First-principles data

Zr₃GaN (#63) / r²SCAN / density: 6.92 g/cm³ / decomposition energy ΔEd (compound minus competing phases): -61 meV per atom / cohesive energy of the solid: 6.12 eV atom⁻¹ / N(EF): 0.52 per eV per atom
Ba₆NiCu (#163) / r²SCAN / density: 3.90 g/cm³ / cohesive energy of the solid: 2.56 eV atom⁻¹ / N(EF): 0.69 per eV per atom
MgNbN₂ (#194) / r²SCAN / density: 5.69 g/cm³ / cohesive energy of the solid: 5.55 eV atom⁻¹ / N(EF): 0.327 per eV per atom
TaNi₆Al (#194) / revTPSS / density: 10.26 g/cm³ / N(EF): 0.16 per eV per atom
Zr₄PdCu₃ (#25) / r²SCAN / density: 7.67 g/cm³ / decomposition energy ΔEd (compound minus competing phases): 41 meV per atom / cohesive energy of the solid: 5.08 eV atom⁻¹ / N(EF): 0.73 per eV per atom
YMoN2 (Pnma) / r²SCAN / density: 7.36 g/cm³ / decomposition energy ΔEd (compound minus competing phases): -57 meV per atom / cohesive energy of the solid: 6.14 eV atom⁻¹ / N(EF): 0.08 per eV per atom
Ba₂TeF₂ (#139) / r²SCAN+rVV10 / density: 5.54 g/cm³ / decomposition energy ΔEd (compound minus competing phases): -21 meV per atom / cohesive energy of the solid: 5.15 eV atom⁻¹
alpha-Ta₂C / r²SCAN / density: 14.99 g/cm³ / cohesive energy of the solid: 8.54 eV atom⁻¹ / N(EF): 0.21 per eV per atom [experimental value: density 15.1 g/cm³ (298 K); Ta2C (hexagonal): cohesive energy 8.58 eV per atom (atomization energy from thermochemical data at 298 K)]
ZnAs (#61) / r²SCAN / density: 6.00 g/cm³ / decomposition energy ΔEd (compound minus competing phases): 23 meV per atom / cohesive energy of the solid: 2.36 eV atom⁻¹
Ce2NiRu (P21/c) / r²SCAN / density: 9.04 g/cm³ / decomposition energy ΔEd (compound minus competing phases): 112 meV per atom / cohesive energy of the solid: 5.06 eV atom⁻¹ / N(EF): 1.16 per eV per atom
YSc2Te (Cmcm) / GGA-PBEsol / density: 5.18 g/cm³ / decomposition energy ΔEd (compound minus competing phases): 27 meV per atom / N(EF): 1.10 per eV per atom
Ti2FeIrSb2 (I-42d) / r²SCAN / density: 8.77 g/cm³ / decomposition energy ΔEd (compound minus competing phases): 28 meV per atom / cohesive energy of the solid: 5.00 eV atom⁻¹ / N(EF): 0.36 per eV per atom
TiNiSi-type LaPtSn (#62) / GGA-PBEsol / density: 10.72 g/cm³ / decomposition energy ΔEd (compound minus competing phases): 26 meV per atom / N(EF): 0.76 per eV per atom
BaZr₂F₁₀ (#15) / r²SCAN / density: 4.24 g/cm³ / decomposition energy ΔEd (compound minus competing phases): 14 meV per atom / cohesive energy of the solid: 5.82 eV atom⁻¹ [experimental value: BaZr2F10 (β): density 4.35 g/cm³]
AgCd₂GaS₄ (#121) / r²SCAN / density: 4.70 g/cm³ / decomposition energy ΔEd (compound minus competing phases): 1 meV per atom / cohesive energy of the solid: 3.17 eV atom⁻¹ [experimental value: AgCd2GaS4 (orthorhombic, Pmn21): density 4.7557 g/cm³ (X-ray density)]
hexagonal antiperovskite NaBa₃N / r²SCAN+rVV10 / density: 3.48 g/cm³ / decomposition energy ΔEd (compound minus competing phases): -24 meV per atom / cohesive energy of the solid: 2.94 eV atom⁻¹ / N(EF): 0.60 per eV per atom